Computed values

| Crystal | Space group | System | Functional | Result |
|---|---|---|---|---|
| ordered GeSe0.25S0.75 | P-1 | point defect As_Ge, Wyckoff 2i, x = 0.11, y = 0.25, z = 0.12, growth conditions giving the defect its lowest formation energy | r2SCAN+rVV10 with HSE06 band edges | formation energy with the Fermi level at midgap 1.13 eV |
| calcium nickel cobalt fluoride (CaNiCoF6) | P4_2nm | (100) slab, top layer 2 F, then F, from the bulk band edges | r2SCAN+U | electron affinity χ 3.62 eV |